With GGA-PBEsol, we obtain for MgGa2Se4 (P-42m, No. 111) (remark: doubtful) an orientationally averaged electronic relative permittivity ε_r,∞ of 6.983 and a n_∞ (orientational average) of 2.643.

With r²SCAN, we obtain for CsKRb2Li4Te4 (I4mm, No. 107) an orientationally averaged electronic relative permittivity ε_r,∞ of 4.145, a n_∞ (orientational average) of 2.036 and an extraordinary minus ordinary refractive index of -0.071.

Calculations on Mg2SiGePSb3 (P1, No. 1) with r²SCAN (remark: doubtful) yield an orientationally averaged electronic relative permittivity ε_r,∞ of 11.44 and a n_∞ (orientational average) of 3.382.

With AK13, we obtain for BaCaScNbO6 (F-43m, No. 216) an orientationally averaged electronic relative permittivity ε_r,∞ of 4.605, a n_∞ (orientational average) of 2.146 and an extraordinary minus ordinary refractive index of 0.000.

With EV93, we obtain for LiZnPSe4 (I-4) an orientationally averaged electronic relative permittivity ε_r,∞ of 5.410 and a n_∞ (orientational average) of 2.326.

With GGA-PBEsol, we obtain for IrSbTe (Pca2_1, No. 29) (remark: doubtful) an orientationally averaged electronic relative permittivity ε_r,∞ of 20.19, a mean phonon thermal conductivity κ_ph at a temperature of 300 K of 18.30 W m-1 K-1, an isotopically pure lattice thermal conductivity κ_pure at 300 K, averaged over x, y and z of 18.85 W m-1 K-1 and a n_∞ (orientational average) of 4.493.

Calculations on AlIn3S4Se2 (Cm, No. 8) with r²SCAN yield an orientationally averaged electronic relative permittivity ε_r,∞ of 4.650 and a n_∞ (orientational average) of 2.156.

With r2SCAN+D3(BJ)-ATM, we obtain for T-YNbO4 an orientationally averaged electronic relative permittivity ε_r,∞ of 4.421, a n_∞ (orientational average) of 2.103 and an extraordinary minus ordinary refractive index of -0.065.

Calculations on KAuC2 (P4/mmm, No. 123) with GGA-PBEsol yield an orientationally averaged electronic relative permittivity ε_r,∞ of 4.287, a n_∞ (orientational average) of 2.071 and an extraordinary minus ordinary refractive index of 0.962.

Calculations on Mg2Zn3CdSe2Te4 (C2, No. 5) with r²SCAN yield an orientationally averaged electronic relative permittivity ε_r,∞ of 6.417 and a n_∞ (orientational average) of 2.533.

With r2SCAN+D4, we obtain for K2NaLiSe2 (P-4m2, No. 115) an orientationally averaged electronic relative permittivity ε_r,∞ of 3.603, a n_∞ (orientational average) of 1.898 and an extraordinary minus ordinary refractive index of -0.017.

Calculations on Mg4Sb5As3 (P1, No. 1) with r²SCAN yield an orientationally averaged electronic relative permittivity ε_r,∞ of 8.924 and a n_∞ (orientational average) of 2.987.

With r2SCAN+D3(BJ), we obtain for Lu2O2Te (P-3m1, No. 164) (remark: doubtful) an orientationally averaged electronic relative permittivity ε_r,∞ of 6.174 and a n_∞ (orientational average) of 2.485.

Calculations on MgZnPt2O6 (R3, No. 146) with r2SCAN+D3(BJ) yield an orientationally averaged electronic relative permittivity ε_r,∞ of 8.499 and a n_∞ (orientational average) of 2.915.

With GGA-PBEsol, we obtain for RbMg4PAs2 (P4/mmm, No. 123) (remark: doubtful) an orientationally averaged electronic relative permittivity ε_r,∞ of 7.546, a mean phonon thermal conductivity κ_ph at a temperature of 300 K of 1.865 W m-1 K-1, a basal-plane (⊥ c) lattice thermal conductivity at T = 300 K of 2.542 W m-1 K-1, a c-axis κ_lat at 300 K of 0.512 W m-1 K-1, an isotopically pure lattice thermal conductivity κ_pure at 300 K, averaged over x, y and z of 1.909 W m-1 K-1 and a n_∞ (orientational average) of 2.747.

With GGA-PBEsol, we obtain for andalusite (Al2SiO5) an orientationally averaged electronic relative permittivity ε_r,∞ of 2.832 and a n_∞ (orientational average) of 1.683. Experimentally, it has a refractive index of 1.638 (andalusite, single crystal, at 589 nm, mean of principal indices).

Calculations on AgSbTe2 (Pnma, No. 62) with GGA-PBEsol (remark: doubtful) yield an orientationally averaged electronic relative permittivity ε_r,∞ of 20.85 and a n_∞ (orientational average) of 4.566.

Calculations on NaPS2 (Cc, No. 9) with GGA-PBEsol yield an orientationally averaged electronic relative permittivity ε_r,∞ of 5.240 and a n_∞ (orientational average) of 2.289.

With r²SCAN, we obtain for Mg2HgZnTe4 (Pmm2, No. 25) ((100) plane strained biaxially by +1.6%) (remark: doubtful) an orientationally averaged electronic relative permittivity ε_r,∞ of 7.102 and a n_∞ (orientational average) of 2.665.

With r2SCAN+D3(BJ)-ATM, we obtain for Li2SiTe3 (Cc, No. 9) an orientationally averaged electronic relative permittivity ε_r,∞ of 5.972 and a n_∞ (orientational average) of 2.444.

Calculations on InTaO4 (I4_1/a, No. 88) with GGA-PBEsol yield an orientationally averaged electronic relative permittivity ε_r,∞ of 5.288, a n_∞ (orientational average) of 2.300 and an extraordinary minus ordinary refractive index of -0.103.

Calculations on ZnIn2TiO6 (R3, No. 146) with r²SCAN yield an orientationally averaged electronic relative permittivity ε_r,∞ of 4.830, a n_∞ (orientational average) of 2.198 and an extraordinary minus ordinary refractive index of -0.114.

Calculations on Rb3KI4 (Cmmm, No. 65) with EV93 yield an orientationally averaged electronic relative permittivity ε_r,∞ of 2.635 and a n_∞ (orientational average) of 1.623.

With GGA-PBEsol, we obtain for Ga2Te5 (I4/m, No. 87) (remark: doubtful) an orientationally averaged electronic relative permittivity ε_r,∞ of 17.40 and a n_∞ (orientational average) of 4.171.